Compound & Space group & System & Method & Result \\
\hline
Cd1 In1 Ir1 Sr2 & Cm & - & HSE06 & volume per atom 29.1 Å3/atom \\
L12 TiIr3 & Pm-3m & Hf substituting for Ti, 1 in 8 & HSE06 & electronic density of states near the Fermi level (within about 0.4 eV) 0.534 states/eV per atom \\